{"formula": "trigonal CsRbNi9In11", "sg": "P-3m1", "xc": "r2SCAN+rVV10", "formation energy [eV/atom]": -0.21}
{"formula": "orthorhombic Sr8Ti7O20(O2)2", "sg": "Aea2", "xc": "r2SCAN+U", "bulk modulus K [GPa]": 137}
{"formula": "Hf6Co16Ga7", "sg": "Fm-3m", "xc": "r2SCAN meta-GGA", "largest site-resolved magnetic moment [Bohr magnetons]": 1.38, "J_s [T]": 0.00, "magnitude of the spin polarization at the Fermi level [%]": 0.00, "magnetic energy difference ΔE = E_other − E_FM (lowest-energy other order) [meV per magnetic atom]": -28}
{"formula": "cubic CuAlI4", "sg": "P-43n", "xc": "r2SCAN+rVV10", "bulk modulus K [GPa]": 8}
{"formula": "tetragonal CsSrSb", "sg": "P4/nmm", "xc": "r2SCAN+rVV10", "computed band gap [eV]": 1.78}
{"formula": "monoclinic KNaLa2V2O8", "sg": "P2_1/m", "xc": "r2SCAN meta-GGA", "remark": "the magnetic order is undecided", "net spin moment [μB/atom]": 0.14}
{"formula": "anti-Ruddlesden-Popper Sr4Sb2O", "case": "H interstitial defect", "xc": "the study of a defect in HSE06 (with r2SCAN's lattice and size correction)", "HSE06 donor ionization energy [eV]": 0.94, "HSE06 acceptor ionisation energy of the defect, measured from the top of the valence band [eV]": 0.63, "HSE06 depth of the defect's deepest level from the nearer band edge [eV]": 0.63, "H⁺ interstitial formation energy at the valence band edge with respect to gas-phase H2 (HSE06 hybrid functional) [eV]": 0.81}
{"formula": "orthorhombic Hf3Ni4Si4", "sg": "Immm", "xc": "r2SCAN meta-GGA", "current spin polarization P (majority minus minority) [%]": 0.00, "smallest unscreened plasma frequency for any polarisation direction [eV]": 1.17, "largest principal plasma frequency [eV]": 2.42, "resistivity scaling figure of merit ρ_0 × λ [10⁻¹⁶ Ω m²]": 51.7, "ρλ along the best axis [10⁻¹⁶ Ω m²]": 36.8, "product of bulk resistivity and mean free path along the least favourable axis [10⁻¹⁶ Ω m²]": 87.8}
{"formula": "monoclinic Hf9C4N6", "sg": "C2/c", "xc": "r2SCAN meta-GGA", "G [GPa]": 184, "tensile modulus [GPa]": 441}
{"formula": "monoclinic Nb5Ni6Sn6", "sg": "Cm", "xc": "r2SCAN meta-GGA", "G [GPa]": 73, "tensile modulus [GPa]": 186}
{"formula": "cubic Sr2Sn", "sg": "Fm-3m", "xc": "r2SCAN meta-GGA", "theoretical density [g/cm^3]": 3.80, "E_coh [eV/atom]": 3.02, "measured": "Sr2Sn (NiSiTi type, Pnma): density = 4.29 g/cm³ (X-ray diffraction)"}
{"formula": "MgCl2·2H2O", "sg": "C2/m", "xc": "r2SCAN+rVV10", "theoretical density [g/cm^3]": 1.99, "formation energy with respect to competing phases [meV/atom]": -5, "E_coh [eV/atom]": 3.68}